First-principles data

When Zr on W's site in WO3 (P21/c) is calculated with r2SCAN meta-GGA (remark: this charge state isn't settled), the on-site magnetic moment of Zr in the +1 charge state, integrated over the PAW sphere is -0.02 μB.